glassy Al₃O₃N, reaction Al-N + H2 → Al-H + H-N of one molecule with one Al-N bond, at one 1.97 Å bond picked as typical, with the attacked Al bonded to 3 O and 2 N, and the leaving N to 4 Al at angles of 88°, 98° and 124° to the bond, at the transition state
functional: r2SCAN+rVV10
remark: a learned potential made the glass; other bonds change too
partial charge of the attacked aluminum from Bader analysis: 2.46 e
Bader effective charge of the departing N atom: -2.13 e
atoms-in-molecules (AIM) net charge of the molecule's attacking hydrogen: -0.60 e
transferred-H Bader charge: 0.32 e